DFT results

DFT-LDA gives the yttrium nickel germanide Y3Ni4Ge4 (Immm, orthorhombic) a DOS near EF (about ±0.4 eV) of 0.625 states/eV per atom.
r2SCAN meta-GGA predicts that TiMo2Si3C6 (P3m1, trigonal) has a ρ of 4.702 g/cm^3, a mean nearest-neighbour (NN) spacing of 1.935 Å, an a of 3.143 Å, a cell parameter along the c axis of 16.35 Å and an average nearest-neighbor distance at the 4-coordinate Ti site of 2.014 Å.